First-principles data

Within r2SCAN shifted to the HSE06 gap, trigonal Ac₂O₂Se (#164) is found to have a refractive index at 589 nm (across c) of 2.22 and a refractive index at 589 nm (along c) of 2.26.

monoclinic Y₂GeS₅ (#14) was studied in r2SCAN shifted to the HSE06 gap, where its refractive index at 589 nm (at 24° from c) equals 2.67, its refractive index at 589 nm (at 12° from a) equals 2.79 and its refractive index at 589 nm (along b) equals 2.82.

Within r2SCAN shifted to the HSE06 gap, monoclinic PaTl₃F₇ (#8) is found to have a refractive index at 589 nm (nearly perpendicular to the bc plane) of 1.77, a refractive index at 589 nm (along b) of 1.81 and a refractive index at 589 nm (at 9° from c) of 1.89.

Within r2SCAN shifted to the HSE06 gap, rhombohedral RhGaSr₃O₆ (#167) is found to have a refractive index at 589 nm (across c) of 2.06 and a refractive index at 589 nm (along c) of 2.22.